Simulation summary

Crystal  Space group  Case  Theory  Remark  Result  measured
orthorhombic CaTaNb₂O₆  Amm2  with the lattice vectors of BaTaNb₂O₆  DFT-PBE  doubtful  density of states within about 0.2 eV of the Fermi energy 0.300 states/eV per atom  -
MnPd  Pm-3m  -  DFT-r2SCAN  -  density of states within about 0.4 eV of the Fermi energy 0.473 states/eV per atom; highest spin magnetic moment among all atomic sites 4.037 μB  MnPd (P4/mmm): ordered moment = 4.4 μB (for Mn, neutron diffraction)
orthorhombic MoSeO₆  Pmn2₁  -  r2SCAN+rVV10  doubtful  density of states within about 0.4 eV of the Fermi energy 0.157 states/eV per atom  -
trigonal ScIn₂GaN₄  P3m1  under 7.5 GPa pressure  GW (G0W0 from PBE)  -  theoretical direct band gap 1.644 eV  -
otavite (cadmium carbonate)  -  -  RPBE  -  minimum optical phonon frequency ω_min at the Γ point (imaginary modes negative) 74.26 cm^-1  -
orthorhombic zinc metasilicate  Imm2  -  DFT-PBE  -  mh* (harmonic average over directions) 0.975 m₀  -
rhombohedral sodium thioantimonite  R3c  -  DFT-PBEsol  -  a-axis length 11.55 Å; c-axis length 8.116 Å; crystallographic density Dx 3.049 g/cm³; average distance from each atom to its closest neighbor 2.617 Å; shortest Sb nearest-neighbour distance 2.462 Å; distance from antimony to the furthest atom in its first coordination sphere 2.462 Å  -
WTaS3Se  -  sheet  DFT-PBEsol  doubtful  E_vac − EF 5.83 eV  -